First-principles data

K2SnO3 (potassium metastannate) (Pnma) by r²SCAN → m_e* (DOS) 0.45 m0, effective density of states in the conduction band at room temperature 7.5e+18 per cm³, ΔE to next CB 1.00 eV, hole effective mass m_h* 6.3 m0, m_dh* 7.5 m0, valence band effective density of states N_v at room temperature 5.2e+20 per cm³
ordered Sr1.5Ca0.5TcN3 (P-3m1) by r²SCAN → m_e* (DOS) 2.1 m0, effective density of states in the conduction band at room temperature 7.8e+19 per cm³, ΔE to next CB 0.63 eV, hole effective mass m_h* 2.7 m0, m_dh* 3.2 m0, valence band effective density of states N_v at room temperature 1.4e+20 per cm³
Y2ScInS6 (R3) by r²SCAN → m_e* (DOS) 2.7 m0, effective density of states in the conduction band at room temperature 1.1e+20 per cm³, ΔE to next CB 0.81 eV, hole effective mass m_h* 1.4 m0, m_dh* 1.5 m0, valence band effective density of states N_v at room temperature 4.6e+19 per cm³
C8H10CuN6S2 (P-1) by r2SCAN+rVV10 → m_e* (DOS) 23 m0, effective density of states in the conduction band at room temperature 2.7e+21 per cm³, energy distance to the next-lowest conduction band with the same spin orientation 1.52 eV, hole effective mass m_h* 24 m0, m_dh* 10 m0, valence band effective density of states N_v at room temperature 8.3e+20 per cm³
C17H16ClN3O2 (P-1) by r2SCAN+rVV10 → m_e* (DOS) 6.5 m0, effective density of states in the conduction band at room temperature 4.1e+20 per cm³, ΔE to next CB 0.14 eV, hole effective mass m_h* 8.5 m0, m_dh* 9.6 m0, valence band effective density of states N_v at room temperature 7.5e+20 per cm³
AgBiCo2F8 (Cmmm) by r2SCAN+U → m_e* (DOS) 1.2 m0, effective density of states in the conduction band at room temperature 3.1e+19 per cm³, energy distance to the next-lowest conduction band with the same spin orientation 0.44 eV, hole effective mass m_h* 5.1 m0, m_dh* 13 m0, valence band effective density of states N_v at room temperature 1.2e+21 per cm³
Na(H3PO4)(H2PO4) (sodium pentahydrogen bis(phosphate)) (P21/c) by r²SCAN → m_e* (DOS) 0.55 m0, effective density of states in the conduction band at room temperature 1e+19 per cm³, ΔE to next CB 1.29 eV, hole effective mass m_h* 21 m0, m_dh* 11 m0, valence band effective density of states N_v at room temperature 9.7e+20 per cm³
C13H14Co (Pc) by r2SCAN+rVV10 → m_e* (DOS) 7.1 m0, effective density of states in the conduction band at room temperature 4.8e+20 per cm³, energy distance to the next-lowest conduction band with the same spin orientation 0.00 eV, m_dh* 17 m0, valence band effective density of states N_v at room temperature 1.8e+21 per cm³, separation of the two highest valence bands in the VBM spin channel 0.00 eV
NaSr2ReN4 (P21/m) by r²SCAN → m_e* (DOS) 1.1 m0, effective density of states in the conduction band at room temperature 2.9e+19 per cm³, ΔE to next CB 0.71 eV, hole effective mass m_h* 2.3 m0, m_dh* 5.8 m0, valence band effective density of states N_v at room temperature 3.5e+20 per cm³
Cs4InCl5 (I4) by r2SCAN+rVV10 → m_e* (DOS) 3.8 m0, effective density of states in the conduction band at room temperature 1.9e+20 per cm³, ΔE to next CB 0.28 eV, hole effective mass m_h* 2.0 m0, m_dh* 5.6 m0, valence band effective density of states N_v at room temperature 3.3e+20 per cm³
K2HoWO4(PO4) (Ibca) by r²SCAN → m_e* (DOS) 4.1 m0, effective density of states in the conduction band at room temperature 2.1e+20 per cm³, ΔE to next CB 0.00 eV, hole effective mass m_h* 4.1 m0, m_dh* 5.1 m0, valence band effective density of states N_v at room temperature 2.9e+20 per cm³
Ga5As3Se3 (Pmm2) by r2SCAN+rVV10 → m_e* (DOS) 0.12 m0, effective density of states in the conduction band at room temperature 1e+18 per cm³, ΔE to next CB 0.74 eV, hole effective mass m_h* 0.86 m0, m_dh* 2.0 m0, valence band effective density of states N_v at room temperature 7e+19 per cm³